First-principles data

Calculations on a two-dimensional crystal of rhombohedral vanadium ditelluride in R3m, #160 (2 layers thick) with vdW-DF2 yield an average DOS within approximately ±0.2 eV of the Fermi level of 0.282 states/eV per atom, a spin polarisation in the vicinity of the Fermi level of -58.40 % and a max. atomic spin moment ms of 0.963 μB.